First-principles data

compound, space group, system, theory, lowest zone-center optical phonon frequency (negative if imaginary) [cm-1]
In3Ga2P2Sb3, R3m, -0.5% uniaxial strain along [0001], DFT-r2SCAN, 29.01